Relaxed structures from a DFT study of H on O's site in a stack of amorphous ZrO2 between TiN(001) electrodes with 5.2 more O per nm²

They can include metastable forms and reference structures, such as a clean host or a free molecule. Learned potentials proposed many of the starting structures, and made any amorphous part.

A periodic cell (HN65O115Ti65Zr52), relaxed in r2SCAN:
298
Lattice="10.79 0 0 0 10.79 0 -0.3467 -0.4592 28.3002" pbc="T T T"
Ti 5.837 1.704 0.002
Ti 5.029 5.854 0.035
Ti 6.683 8.28 0.033
N 10.392 0.421 0.101
N 7.928 2.078 0.115
N 2.925 5.451 0.121
N 7.099 6.234 0.145
N 0.447 7.155 0.101
Ti 2.491 7.533 0.056
N 8.763 8.727 0.138
N 6.253 10.38 0.113
N 3.762 1.271 0.229
N 1.285 2.952 0.15
N 5.441 3.747 0.153
N 9.603 4.56 0.155
N 4.579 7.895 0.242
Ti 4.183 9.933 0.168
N 2.123 9.532 0.257
N 8.344 0.017 2.162
Ti 10.418 0.409 2.171
N 1.686 0.851 2.19
Ti 3.737 1.29 2.238
N 5.848 1.677 2.169
Ti 7.947 2.101 2.201
N 10.002 2.5 2.154
Ti 1.26 2.9 2.209
N 3.346 3.35 2.164
Ti 5.448 3.754 2.219
N 7.514 4.161 2.183
Ti 9.59 4.584 2.192
N 0.86 5.011 2.162
Ti 2.915 5.395 2.227
N 5.014 5.821 2.184
Ti 7.12 6.226 2.236
N 9.172 6.66 2.166
Ti 0.423 7.111 2.201
N 2.51 7.486 2.184
N 6.686 8.316 2.185
Ti 8.792 8.748 2.19
N 0.032 9.159 2.23
N 4.184 9.979 2.235
Ti 6.291 10.399 2.237
Ti 4.596 7.881 2.262
Ti 2.056 9.588 2.266
Ti 8.337 0.017 4.321
N 10.411 0.435 4.31
N 3.767 1.263 4.344
Ti 5.856 1.675 4.301
N 7.922 2.091 4.307
Ti 9.993 2.503 4.316
N 1.275 2.927 4.323
N 5.433 3.754 4.315
Ti 7.515 4.162 4.338
N 9.581 4.584 4.314
Ti 0.857 5.007 4.329
N 2.933 5.417 4.322
Ti 5.016 5.834 4.311
N 7.096 6.242 4.336
Ti 9.169 6.662 4.303
N 0.443 7.079 4.331
Ti 2.51 7.491 4.344
Ti 6.689 8.322 4.293
N 8.749 8.732 4.319
Ti 4.192 9.975 4.308
N 6.264 10.392 4.33
Ti 1.684 0.847 4.375
Ti 3.349 3.346 4.379
N 4.603 7.904 4.356
Ti 0.026 9.152 4.376
N 2.108 9.568 4.37
N 8.326 0.02 6.448
Ti 10.41 0.442 6.433
Ti 7.924 2.088 6.4
Ti 1.25 2.925 6.428
Ti 5.436 3.751 6.411
Ti 9.579 4.594 6.442
Ti 2.934 5.454 6.422
Ti 7.111 6.247 6.438
Ti 0.391 7.06 6.45
Ti 8.708 8.715 6.436
Ti 6.226 10.387 6.442
N 1.7 0.849 6.497
Ti 3.792 1.227 6.453
N 5.846 1.684 6.457
N 9.99 2.507 6.458
N 3.347 3.342 6.479
N 7.505 4.161 6.465
N 0.863 5.002 6.486
N 5.018 5.826 6.462
N 9.153 6.662 6.463
N 2.519 7.497 6.494
Ti 4.649 7.925 6.464
N 6.68 8.315 6.471
N 0.034 9.149 6.487
Ti 2.161 9.566 6.466
N 4.193 9.972 6.471
N 10.376 0.455 8.454
N 3.797 1.283 8.515
N 7.922 2.084 8.497
Ti 3.358 3.361 8.506
N 5.412 3.759 8.489
N 9.586 4.556 8.453
N 2.947 5.427 8.519
N 7.1 6.185 8.516
N 0.396 7.065 8.546
N 4.616 7.869 8.457
N 8.745 8.771 8.465
N 6.245 10.433 8.463
N 1.267 2.921 8.617
Ti 7.531 4.105 8.643
Ti -0.037 9.144 8.624
N 2.16 9.583 8.643
Ti 8.309 0.068 8.668
Ti 1.71 0.849 8.664
Ti 0.832 5.038 8.729
Ti 2.557 7.473 8.688
Ti 5.785 1.744 8.805
Ti 9.991 2.498 8.788
Ti 5.011 5.794 8.753
Ti 9.065 6.684 9.029
Ti 6.727 8.292 9.049
Ti 4.415 9.902 9.103
O 5.636 8.98 10.442
O 8.109 0.093 10.495
O 1.513 0.861 10.502
H 3.213 3.247 10.51
O 7.61 3.902 10.515
O 7.807 7.635 10.461
O 2.677 7.679 10.546
O 0.002 9.289 10.465
O 5.862 1.946 10.626
O 0.98 4.862 10.58
O 5.146 5.856 10.577
O 9.998 2.522 10.661
O 9.325 5.88 10.667
O 3.864 10.497 10.847
Zr 2.005 9.625 11.117
Zr 1.256 2.876 11.277
Zr 7.288 5.679 11.55
Zr 7.911 1.991 11.62
Zr 9.13 9.464 11.861
Zr 3.887 6.692 12.099
Zr 10.606 5.742 12.244
Zr 4.652 2.751 12.327
Zr 5.425 9.913 12.319
O 10.142 7.736 12.446
O 9.259 0.57 12.536
O 7.294 9.059 12.53
O 2.604 2.008 12.616
O 6.218 4.074 12.657
O 3.774 8.649 12.728
O 1.794 6.685 12.847
O 6.171 1.016 12.875
O 3.672 4.674 12.869
O 6.016 6.707 12.864
O 1.09 9.962 12.859
O 0.834 4.045 12.975
O 8.694 5.296 13.058
O 8.374 2.613 13.523
O 4.015 0.025 13.911
Zr 2.061 0.66 14.149
O 9.248 9.313 14.141
Zr 0.403 8.284 14.15
O 4.711 2.763 14.299
Zr 2.09 5.237 14.333
O 3.933 6.613 14.263
Zr 5.381 5.043 14.429
Zr 7.391 8.052 14.438
O 5.804 9.221 14.436
Zr 9.126 0.881 14.546
O 0.113 6.152 14.466
O 0.279 1.484 14.605
Zr 8.383 4.213 14.926
Zr 3.838 8.718 14.947
Zr 5.425 1.008 15.134
O 7.096 6.095 15.05
O 1.962 9.463 15.125
O 7.359 0.757 15.718
O 6.639 3.785 15.787
O 2.135 6.679 15.943
O 2.432 1.503 15.96
O 9.271 2.611 15.983
O 1.055 4.2 15.999
O -0.163 8.121 16.056
O 4.292 4.912 16.245
O 9.771 0.055 16.439
O 9.168 5.393 16.47
O 7.369 8.242 16.545
O 4.515 10.285 16.451
Zr 0.546 2.324 16.608
O 4.612 7.723 16.569
Zr 0.253 6.148 16.692
O 4.851 1.976 16.815
Zr 3.408 6.345 17.538
Zr 8.402 1.038 17.625
Zr 5.481 3.691 17.633
Zr 0.058 9.448 17.599
Zr 8.048 6.582 17.736
O 1.114 0.438 17.797
Zr 5.684 9.032 17.792
Zr 3.291 0.982 17.891
O 9.968 7.423 18.231
O 9.972 2.236 18.42
O 7.229 2.653 18.445
O 1.436 5.926 18.401
O 6.939 -0.145 18.46
O 1.901 2.649 18.484
O 6.589 5.407 18.55
O 1.798 8.745 18.491
O 4.027 4.801 18.723
O 4.432 7.616 19.044
O 4.453 10.283 19.007
O 9.638 10.353 19.019
O 7.141 7.959 19.11
O 4.451 2.242 19.185
O 9.225 5.28 19.188
Zr 0.424 1.217 19.703
O 2.367 0.41 19.939
Zr 2.925 3.669 20.009
Zr 8.179 3.735 19.969
Zr 0.058 6.521 19.967
Zr 3.036 9.056 20.023
Zr 5.941 0.907 20.163
Zr 5.898 6.686 20.431
Zr 8.211 9.367 20.504
O 8.011 0.699 20.755
O 10.009 8.215 20.752
O 6.451 2.747 20.972
O 1.653 7.651 21.008
O 6.217 9.752 20.986
O 1.302 2.575 21.098
O 1.735 5.099 21.078
O 9.525 2.878 21.22
O 7.229 5.107 21.232
O 4.549 5.317 21.349
O 0.217 0.237 21.588
O 10.026 5.584 21.643
O 7.293 7.584 21.611
O 4.376 7.83 21.599
O 3.696 2.942 21.693
O 4.675 0.651 21.818
Zr 2.648 1.104 21.995
O 2.738 9.783 21.987
Zr 2.878 6.347 22.333
Zr 0.498 8.942 22.335
Zr 5.579 3.789 22.43
Zr 0.299 4.039 22.406
Zr 9.057 1.14 22.498
O 8.907 9.746 22.454
Zr 5.017 9.565 22.663
Zr 8.266 6.213 22.765
O 7.739 2.393 23.489
O 9.995 7.643 23.562
O 1.932 7.756 23.568
O 10.41 2.501 23.682
O 6.698 5.114 23.733
O 2.13 1.805 23.846
O 1.484 5.135 23.776
O 3.984 5.699 23.982
O 6.617 9.937 23.975
O 1.056 10.093 24.025
O 4.894 2.863 24.059
O 9.533 4.948 24.053
O 7.528 7.405 24.305
O 3.955 -0.208 24.369
O 9.436 0.294 24.425
O 4.649 8.231 24.4
Zr 8.602 9.192 24.491
Zr 8.633 3.319 24.942
Zr 5.706 6.532 24.931
Zr 0.473 1.056 24.983
Zr 2.459 9.021 25.061
Zr 3.805 1.752 25.161
Zr -0.261 6.436 25.298
Zr 2.721 5.184 25.572
Zr 5.645 9.811 25.791
O 9.96 8.289 26.028
O 1.98 7.106 26.205
O 9.823 2.177 26.303
O 3.179 3.372 26.346
O 7.231 3.641 26.348
O 0.693 4.781 26.323
O 7.752 10.087 26.332
O 5.32 1.011 26.418
O 2.015 1.185 26.358
O 4.611 5.625 26.445
O 8.954 5.916 26.415
O 6.175 7.886 26.494
O 0.843 9.968 26.521
O 3.753 9.416 26.618
Ti -0.247 8.816 27.773
Ti 1.429 0.331 27.982
Ti 7.155 3.693 28.115
Ti 7.969 10.317 28.134
Ti 9.669 2.069 28.17
Ti 2.96 2.879 28.211
Ti 0.521 4.547 28.172
Ti 8.819 6.21 28.191

A periodic cell (HN65O115Ti65Zr52), relaxed in r2SCAN:
298
Lattice="10.79 0 0 0 10.79 0 -0.3467 -0.4592 28.3002" pbc="T T T"
Ti 5.858 1.704 0.019
Ti 6.705 8.288 0.029
N 10.424 0.422 0.108
N 7.956 2.085 0.131
N 2.952 5.465 0.134
Ti 5.062 5.865 0.054
N 0.471 7.165 0.121
Ti 2.516 7.538 0.055
N 8.788 8.734 0.147
N 6.273 10.381 0.12
N 3.777 1.278 0.233
N 1.308 2.949 0.168
N 5.473 3.752 0.169
N 9.628 4.554 0.172
N 7.124 6.235 0.162
Ti 4.204 9.939 0.18
N 4.606 7.9 0.254
N 2.144 9.543 0.273
N 8.372 0.024 2.178
Ti 10.449 0.416 2.189
N 1.713 0.859 2.228
N 5.876 1.682 2.185
Ti 7.974 2.105 2.215
N 10.031 2.505 2.186
Ti 1.286 2.901 2.223
N 3.374 3.358 2.192
Ti 5.486 3.762 2.238
N 7.543 4.167 2.207
Ti 9.614 4.586 2.214
N 0.888 5.016 2.186
Ti 2.946 5.41 2.245
N 5.043 5.829 2.205
N 9.2 6.665 2.182
Ti 0.454 7.121 2.219
N 2.539 7.495 2.208
N 6.713 8.322 2.196
Ti 8.817 8.755 2.206
Ti 3.765 1.293 2.255
Ti 7.142 6.235 2.252
Ti 4.624 7.891 2.278
N 0.059 9.167 2.253
Ti 2.086 9.597 2.279
N 4.21 9.987 2.251
Ti 6.317 10.402 2.251
Ti 8.365 0.026 4.345
N 10.443 0.443 4.324
Ti 5.884 1.683 4.323
N 7.952 2.101 4.323
N 1.31 2.936 4.346
N 5.464 3.762 4.344
N 9.611 4.594 4.332
N 2.967 5.426 4.348
Ti 5.044 5.843 4.329
Ti 9.197 6.67 4.316
N 0.474 7.087 4.344
Ti 6.715 8.331 4.309
N 8.78 8.74 4.33
Ti 4.225 9.982 4.324
N 6.294 10.401 4.344
Ti 1.722 0.858 4.412
N 3.799 1.271 4.372
Ti 10.026 2.514 4.372
Ti 3.382 3.356 4.404
Ti 7.54 4.169 4.366
Ti 0.894 5.015 4.36
N 7.125 6.251 4.358
Ti 2.544 7.497 4.375
N 4.633 7.912 4.377
Ti 0.058 9.159 4.396
N 2.141 9.575 4.389
Ti 10.457 0.424 6.437
Ti 7.942 2.11 6.421
Ti 5.476 3.771 6.447
Ti 8.74 8.706 6.441
Ti 6.258 10.39 6.45
N 8.363 0.028 6.461
N 1.737 0.858 6.54
Ti 3.83 1.233 6.493
N 5.884 1.694 6.486
N 10.021 2.521 6.49
Ti 1.302 2.931 6.474
N 3.39 3.352 6.515
N 7.534 4.179 6.502
Ti 9.592 4.634 6.452
N 0.898 5.013 6.51
Ti 2.983 5.462 6.457
N 5.053 5.839 6.501
Ti 7.133 6.262 6.462
N 9.181 6.675 6.48
Ti 0.427 7.08 6.456
N 2.555 7.506 6.52
Ti 4.683 7.93 6.485
N 6.71 8.325 6.486
N 0.069 9.154 6.506
Ti 2.196 9.58 6.491
N 4.227 9.979 6.507
N 10.428 0.454 8.476
N 3.848 1.282 8.546
Ti 3.419 3.374 8.523
N 5.452 3.773 8.541
N 9.606 4.595 8.47
N 4.647 7.879 8.489
N 8.776 8.763 8.478
N 6.289 10.43 8.47
Ti 8.371 0.045 8.603
N 7.957 2.104 8.556
Ti 10.008 2.518 8.587
N 2.995 5.433 8.566
N 7.131 6.232 8.579
N 0.424 7.076 8.559
Ti 0.007 9.137 8.635
Ti 1.695 0.828 8.662
N 1.312 2.93 8.676
Ti 7.542 4.144 8.689
Ti 0.851 5.072 8.662
Ti 2.59 7.486 8.681
N 2.184 9.598 8.682
Ti 5.877 1.735 8.805
Ti 5.046 5.824 8.809
Ti 9.107 6.702 9.044
Ti 6.753 8.336 9.085
Ti 4.425 9.938 9.079
O 8.216 0.033 10.452
O 5.619 9.034 10.459
O 0.036 9.257 10.506
O 1.519 0.895 10.642
H 3.488 1.906 10.61
O 6.049 1.867 10.649
O 9.967 2.57 10.618
O 7.533 3.991 10.61
O 0.964 4.891 10.567
O 2.65 7.684 10.579
O 7.86 7.73 10.563
O 5.202 5.89 10.681
O 9.347 5.9 10.708
O 3.836 10.581 10.841
O 3.373 2.838 10.905
Zr 1.136 2.926 11.12
Zr 2.004 9.619 11.184
Zr 8.157 1.932 11.393
Zr 7.364 5.793 11.595
Zr 9.129 9.402 11.839
Zr 3.833 6.751 12.094
Zr -0.131 5.686 12.273
Zr 5.333 10.034 12.273
Zr 5.003 2.943 12.403
O 9.36 0.522 12.482
O 10.1 7.656 12.512
O 7.233 9.289 12.55
O 3.71 8.717 12.691
O 1.041 3.895 12.917
O 1.786 6.604 12.879
O 6.005 1.092 12.991
O 6.38 4.274 13.045
O 3.824 4.799 12.966
O 6.127 6.885 13.004
O 1.046 9.805 12.964
O 8.75 5.289 13.093
O 8.376 2.571 13.389
O 3.696 0.072 13.864
O 9.183 9.299 14.138
O 4.304 2.588 14.16
Zr 0.322 8.118 14.227
O 3.879 6.79 14.26
Zr 1.816 0.394 14.433
Zr 2.164 5.165 14.428
Zr 7.297 8.291 14.416
O 5.644 9.437 14.408
Zr 9.063 0.89 14.464
O 0.224 1.568 14.504
Zr 5.41 5.383 14.535
O 0.12 5.991 14.474
Zr 8.273 4.137 14.82
Zr 3.761 8.755 14.958
Zr 5.244 0.97 15.094
O 7.112 6.363 15.288
O 1.791 9.369 15.349
O 7.266 0.763 15.631
O 6.492 3.888 15.73
O 9.165 2.601 15.903
O 2.009 6.668 15.94
O 2.221 1.398 16.117
O 1.008 4.114 16.067
O 4.08 4.94 16.109
O 10.402 7.987 16.082
O 9.819 0.136 16.361
O 9.059 5.285 16.424
O 4.341 10.299 16.444
O 4.575 7.725 16.538
O 7.25 8.551 16.507
Zr 0.375 2.251 16.671
Zr 0.141 5.976 16.744
O 4.696 2.018 16.751
Zr 7.884 6.74 17.384
Zr 8.263 0.937 17.542
Zr 3.326 6.337 17.528
Zr 5.468 3.651 17.584
Zr -0.064 9.396 17.615
Zr 5.545 9.067 17.836
O 0.963 0.423 17.985
Zr 3.171 1.002 17.993
O 9.795 7.239 18.235
O 7.201 2.666 18.32
O 6.68 -0.031 18.371
O 9.808 2.112 18.427
O 6.627 5.47 18.377
O 1.458 5.941 18.403
O 1.828 2.672 18.607
O 1.604 8.721 18.587
O 4.053 4.783 18.662
O 9.257 10.086 18.789
O 4.307 7.588 19.026
O 7.027 7.959 19.001
O 4.291 10.259 19.017
O 9.706 4.879 19.14
O 4.444 2.228 19.18
Zr 0.399 1.379 19.847
Zr 8.346 3.632 19.818
Zr 0.045 6.434 19.947
O 2.332 0.455 20.05
Zr 2.999 3.697 20.077
Zr 2.949 9.005 20.058
Zr 5.912 0.886 20.174
Zr 5.913 6.555 20.318
Zr 8.141 9.247 20.481
O 7.971 0.564 20.72
O 9.919 8.105 20.748
O 6.539 2.689 20.904
O 6.127 9.674 20.906
O 7.371 5.069 21.047
O 9.631 2.667 21.099
O 1.801 5.101 21.118
O 1.591 7.643 21.061
O 1.391 2.589 21.235
O 4.611 5.217 21.304
O 0.092 0.148 21.511
O 7.208 7.51 21.556
O 4.341 7.742 21.576
O 3.793 2.892 21.698
O 10.048 5.505 21.668
O 4.782 0.657 21.91
O 2.861 9.764 22.007
Zr 2.761 1.08 22.056
Zr 9.022 1.047 22.449
Zr 5.684 3.661 22.424
Zr 2.923 6.364 22.356
Zr 0.393 8.861 22.353
Zr 0.355 4.021 22.484
O 8.869 9.652 22.462
Zr 5.011 9.496 22.643
Zr 8.273 6.175 22.695
O 7.705 2.41 23.392
O 6.681 5.112 23.62
O 9.981 7.583 23.557
O 1.911 7.734 23.591
O 10.378 2.457 23.652
O 1.461 5.097 23.838
O 2.128 1.815 23.861
O 3.967 5.679 24.002
O 6.607 9.911 23.98
O 1.037 10.086 23.97
O 4.909 2.824 24.068
O 9.494 4.908 24.081
O 7.523 7.368 24.255
O 3.938 -0.222 24.378
O 9.397 0.276 24.396
O 4.649 8.199 24.387
Zr 8.571 9.156 24.516
Zr 8.626 3.245 24.909
Zr 5.711 6.512 24.91
Zr 0.463 1.026 24.958
Zr 2.442 9.023 25.065
Zr 3.805 1.747 25.201
Zr -0.283 6.392 25.318
Zr 2.732 5.172 25.622
Zr 5.638 9.804 25.793
O 9.959 8.27 26.016
O 2.013 7.102 26.239
O 1.995 1.143 26.328
O 9.835 2.15 26.294
O 7.262 3.632 26.335
O 7.756 10.087 26.338
O 5.336 1.003 26.427
O 3.178 3.348 26.384
O 0.699 4.782 26.358
O 8.948 5.924 26.448
O 4.644 5.608 26.45
O 6.197 7.877 26.48
O 0.858 9.923 26.504
O 3.757 9.401 26.622
Ti -0.232 8.804 27.773
Ti 1.45 0.326 27.968
Ti 7.184 3.692 28.113
Ti 7.991 10.316 28.141
Ti 9.699 2.07 28.169
Ti 0.541 4.549 28.21
Ti 8.837 6.216 28.227
Ti 3.002 2.904 28.291

A periodic cell (HN65O115Ti65Zr52), relaxed in r2SCAN:
298
Lattice="10.79 0 0 0 10.79 0 -0.3467 -0.4592 28.3002" pbc="T T T"
Ti 5.826 1.706 0.018
Ti 5.001 5.822 0.02
Ti 6.661 8.265 0.036
N 10.377 0.411 0.107
N 7.913 2.074 0.118
N 5.413 3.728 0.136
N 2.91 5.419 0.096
N 7.083 6.222 0.141
N 0.439 7.144 0.101
Ti 2.481 7.536 0.064
N 8.756 8.724 0.143
N 6.243 10.369 0.115
N 1.252 2.959 0.178
N 9.587 4.559 0.152
N 4.564 7.884 0.238
N 2.102 9.525 0.248
Ti 4.173 9.928 0.167
N 3.76 1.252 0.25
N 8.329 0.01 2.164
Ti 10.398 0.402 2.183
N 1.673 0.843 2.181
Ti 3.728 1.295 2.245
N 5.835 1.668 2.172
Ti 7.926 2.097 2.204
N 9.988 2.495 2.157
Ti 1.26 2.902 2.214
N 3.329 3.333 2.185
Ti 5.41 3.743 2.204
N 7.497 4.152 2.183
Ti 9.58 4.576 2.193
N 0.846 5.005 2.163
Ti 2.906 5.361 2.212
N 4.997 5.806 2.174
Ti 7.102 6.211 2.231
N 9.158 6.651 2.165
Ti 0.413 7.102 2.203
N 2.498 7.473 2.177
N 6.671 8.303 2.184
Ti 8.781 8.739 2.191
N 0.02 9.15 2.231
N 4.171 9.968 2.236
Ti 6.28 10.386 2.237
Ti 4.58 7.862 2.256
Ti 2.042 9.578 2.271
Ti 8.324 0.01 4.322
N 10.398 0.427 4.312
N 3.754 1.254 4.347
Ti 5.843 1.669 4.301
N 7.909 2.083 4.308
Ti 9.978 2.499 4.317
N 1.262 2.918 4.328
N 5.418 3.744 4.311
Ti 7.501 4.152 4.335
N 9.568 4.577 4.315
Ti 0.844 5 4.33
N 2.92 5.406 4.316
Ti 5.004 5.822 4.307
N 7.081 6.232 4.333
Ti 9.153 6.65 4.301
N 0.431 7.07 4.331
Ti 2.502 7.481 4.338
Ti 6.671 8.311 4.29
N 8.736 8.723 4.32
Ti 4.179 9.963 4.309
N 6.251 10.383 4.331
Ti 1.671 0.838 4.375
Ti 3.333 3.334 4.397
N 4.591 7.893 4.353
Ti 0.017 9.142 4.376
N 2.095 9.558 4.37
Ti 10.396 0.433 6.432
Ti 7.909 2.079 6.401
Ti 1.24 2.918 6.433
Ti 5.421 3.743 6.414
Ti 9.569 4.587 6.442
Ti 2.924 5.441 6.423
Ti 7.099 6.24 6.436
Ti 0.38 7.053 6.449
Ti 8.697 8.707 6.436
Ti 6.215 10.377 6.443
N 8.314 0.012 6.45
N 1.688 0.841 6.498
Ti 3.782 1.222 6.455
N 5.835 1.675 6.458
N 9.978 2.5 6.459
N 3.335 3.335 6.484
N 7.493 4.153 6.462
N 0.851 4.995 6.487
N 5.005 5.817 6.46
N 9.141 6.654 6.462
N 2.508 7.488 6.492
Ti 4.636 7.915 6.462
N 6.668 8.306 6.47
N 0.022 9.141 6.488
Ti 2.148 9.559 6.463
N 4.182 9.963 6.47
N 10.365 0.448 8.455
N 3.788 1.274 8.518
N 7.91 2.077 8.498
Ti 3.346 3.353 8.507
N 5.403 3.752 8.49
N 9.575 4.551 8.452
N 2.936 5.421 8.52
N 7.088 6.175 8.511
N 0.387 7.059 8.545
N 4.606 7.86 8.455
N 8.734 8.764 8.467
N 6.235 10.426 8.464
N 1.256 2.914 8.621
Ti 7.52 4.098 8.64
Ti -0.046 9.137 8.623
N 2.15 9.576 8.641
Ti 8.299 0.061 8.67
Ti 1.699 0.842 8.664
Ti 0.822 5.034 8.728
Ti 2.549 7.466 8.689
Ti 5.775 1.737 8.807
Ti 9.982 2.492 8.787
Ti 5.002 5.786 8.754
Ti 9.053 6.677 9.026
Ti 6.713 8.284 9.047
Ti 4.404 9.898 9.102
O 5.625 8.972 10.443
O 8.103 0.093 10.499
O 1.505 0.856 10.504
H 3.206 3.243 10.511
O 7.606 3.898 10.514
O 7.788 7.618 10.456
O 2.672 7.678 10.546
O -0.004 9.283 10.466
O 5.853 1.942 10.629
O 0.973 4.858 10.58
O 5.142 5.853 10.577
O 9.99 2.519 10.661
O 9.324 5.88 10.667
O 3.858 10.495 10.846
Zr 1.999 9.623 11.117
Zr 1.248 2.873 11.276
Zr 7.289 5.676 11.547
Zr 7.906 1.993 11.623
Zr 9.134 9.473 11.865
Zr 3.888 6.695 12.097
Zr 10.605 5.743 12.244
Zr 4.646 2.754 12.325
Zr 5.426 9.915 12.315
O 9.263 0.576 12.538
O 10.134 7.736 12.454
O 7.296 9.057 12.524
O 2.601 2.007 12.615
O 6.218 4.071 12.654
O 3.776 8.651 12.728
O 1.793 6.688 12.845
O 6.175 1.016 12.876
O 3.673 4.676 12.867
O 6.02 6.705 12.867
O 1.086 9.962 12.86
O 0.834 4.046 12.975
O 8.696 5.292 13.057
O 8.375 2.614 13.528
O 4.018 0.027 13.911
Zr 0.404 8.284 14.15
O 9.247 9.321 14.143
Zr 2.065 0.661 14.151
O 4.71 2.765 14.298
Zr 2.094 5.239 14.33
O 3.935 6.616 14.259
Zr 5.388 5.049 14.424
Zr 7.395 8.056 14.433
O 5.808 9.224 14.432
Zr 9.129 0.884 14.549
O 0.115 6.152 14.468
O 0.284 1.486 14.609
Zr 8.391 4.216 14.927
Zr 3.841 8.721 14.944
Zr 5.429 1.014 15.131
O 7.106 6.1 15.053
O 1.965 9.465 15.125
O 7.363 0.764 15.722
O 6.644 3.788 15.782
O 2.14 6.685 15.94
O 2.44 1.507 15.96
O 9.278 2.614 15.988
O 1.063 4.204 16.001
O -0.162 8.124 16.056
O 4.301 4.92 16.237
O 9.775 0.058 16.444
O 9.175 5.395 16.475
O 7.375 8.252 16.543
O 4.522 10.293 16.452
Zr 0.556 2.329 16.609
O 4.62 7.73 16.565
Zr 0.259 6.152 16.693
O 4.859 1.983 16.817
Zr 3.415 6.35 17.533
Zr 8.411 1.049 17.627
Zr 5.491 3.7 17.628
Zr 0.068 9.452 17.598
Zr 8.053 6.592 17.729
O 1.123 0.444 17.795
Zr 5.694 9.041 17.786
Zr 3.304 0.986 17.893
O 9.974 7.431 18.234
O 9.982 2.244 18.426
O 7.241 2.666 18.448
O 1.442 5.938 18.398
O 6.953 -0.135 18.467
O 1.911 2.65 18.489
O 6.588 5.427 18.538
O 1.813 8.755 18.484
O 4.023 4.794 18.704
O 4.442 7.622 19.039
O 4.47 10.289 19.009
O 9.658 10.36 19.026
O 7.151 7.972 19.11
O 4.465 2.245 19.193
O 9.229 5.287 19.19
Zr 0.439 1.218 19.699
O 2.381 0.411 19.937
Zr 2.94 3.671 20.014
Zr 8.197 3.737 19.974
Zr 0.065 6.526 19.967
Zr 3.049 9.061 20.018
Zr 5.96 0.914 20.169
Zr 5.917 6.706 20.424
Zr 8.232 9.38 20.509
O 8.037 0.71 20.765
O 10.027 8.225 20.762
O 6.47 2.753 20.98
O 1.67 7.654 20.998
O 6.238 9.764 20.994
O 1.316 2.571 21.104
O 1.731 5.1 21.062
O 9.542 2.889 21.234
O 7.231 5.118 21.224
O 4.542 5.321 21.304
O 0.248 0.238 21.593
O 10.032 5.595 21.646
O 7.317 7.595 21.61
O 4.4 7.835 21.598
O 3.699 2.949 21.709
O 4.677 0.651 21.812
Zr 2.649 1.099 21.998
O 2.753 9.78 21.985
Zr 2.888 6.344 22.311
Zr 0.521 8.944 22.342
Zr 5.586 3.823 22.405
Zr 0.307 4.044 22.407
Zr 9.102 1.142 22.513
O 8.922 9.759 22.464
Zr 5.033 9.571 22.663
Zr 8.28 6.223 22.767
O 7.795 2.375 23.513
O 1.956 7.75 23.552
O 10.014 7.657 23.58
O 10.458 2.502 23.702
O 6.708 5.13 23.716
O 1.509 5.138 23.753
O 2.164 1.778 23.88
O 4.987 2.84 24.029
O 4.01 5.693 23.954
O 6.629 9.938 23.982
O 1.099 10.099 24.028
O 9.548 4.955 24.059
O 7.549 7.412 24.311
O 3.979 -0.205 24.374
O 9.501 0.287 24.442
O 4.653 8.232 24.401
Zr 8.611 9.212 24.498
Zr 5.722 6.537 24.927
Zr 0.526 1.055 25.035
Zr 8.678 3.313 24.956
Zr 2.49 9.009 25.045
Zr 3.876 1.771 25.124
Zr -0.268 6.453 25.32
Zr 2.72 5.227 25.539
Zr 5.652 9.81 25.801
O 9.989 8.331 26.042
O 3.244 3.428 26.243
O 1.962 7.126 26.195
O 9.846 2.167 26.319
O 7.247 3.641 26.339
O 0.688 4.784 26.311
O 7.754 10.092 26.337
O 5.323 1.008 26.426
O 4.608 5.659 26.434
O 8.943 5.947 26.419
O 2.064 1.366 26.504
O 6.181 7.887 26.494
O 0.892 10.076 26.505
O 3.755 9.418 26.619
Ti -0.249 8.83 27.783
Ti 1.412 0.33 28.044
Ti 2.877 2.777 28.02
Ti 7.15 3.69 28.104
Ti 7.959 10.307 28.146
Ti 9.651 2.065 28.187
Ti 0.509 4.559 28.169
Ti 8.803 6.209 28.205
